Calculated properties

At the r2SCAN+rVV10 shifted to the HSE06 gap level, CH6LiN5O5 (space group P21/c) shows a refractive index at 589 nm at 11° to the c axis of 1.50, a refractive index n_b at 589 nm of 1.69 and a refractive index n at 20° from [100] (λ = 589 nm) of 1.77.

According to r²SCAN, BaIn2O4 (space group Fd-3m) has a convex hull distance ΔE_hull of 65 meV atom⁻¹, a cohesive energy (E_coh) of 4.71 eV per atom and a density ρ of 6.36 g/cc.

According to r²SCAN, CaH4C4O6 (space group C2221) has a second-order elastic constant C11 of 126 GPa, a second-order elastic constant C12 of 21.3 GPa, a second-order elastic constant C13 of 36.9 GPa, a second-order elastic constant C22 of 140 GPa, a second-order elastic constant C23 of 32.1 GPa and a second-order elastic constant C33 of 65.3 GPa.

At the r²SCAN level, Hf4 Pd3 Pt1 (space group Pm) shows an atomic volume of 18.5 Å^3/atom.

At the r²SCAN level, Ir1 Sc1 Zn1 (space group P-62m) shows a L* value of 73, a CIELAB red-green coordinate a* of 5, a b* coordinate in CIELAB colour space of -8 and a C*_ab of 10.

At the HSE level, SrNiPdAs2 (space group P4/nmm) shows a calculated band gap of 0.00 eV.

At the r2SCAN+rVV10 level, BaCu2ZrSe4 (space group I222) shows an n-type DOS effective mass of 0.97 m0, an effective conduction band density of states (300 K) of 2.4e+19 cm⁻³, a CB1–CB2 separation of 0.25 eV, a hole effective mass m_p* of 0.58 m0, a hole density-of-states effective mass of 0.66 m0 and an effective density of states in the valence band at room temperature of 1.3e+19 cm⁻³.

According to r²SCAN, FeNi12Al3 (space group P4/mmm) has a NN Fe–Ni separation of 2.47 Å, a minimum Ni–Ni interatomic distance of 2.47 Å and a NN Ni–Al separation of 2.49 Å.